RbGeTe2 in I4/mcm, on the lattice of RbSnTe2 by DFT-r2SCAN -> average nearest-neighbour interatomic distance 3.047 Å, average distance from the Ge site to its 4 nearest neighbors 2.806 Å
CaSnCl₆ in R3̄, No. 148, using the CaTiCl₆ cell parameters by DFT-HSE06 -> average nearest-neighbour interatomic distance 2.478 Å, average distance from the Sn site to its 6 nearest neighbors 2.437 Å
Ag₃Ru₄ in R3̄m, No. 166, under biaxial strain of +2% in the (0001) plane, other dimensions fixed by DFT-r2SCAN -> average nearest-neighbour interatomic distance 2.653 Å, shortest Ru–neighbor distance in the first coordination shell 2.542 Å, longest center-to-vertex distance in the Ru coordination polyhedron 2.947 Å
KFeAlH₆ in P312, No. 149, using the KOsAlH₆ cell parameters by DFT-HSE06 -> average nearest-neighbour interatomic distance 1.757 Å, average distance from the Fe site to its 6 nearest neighbors 1.624 Å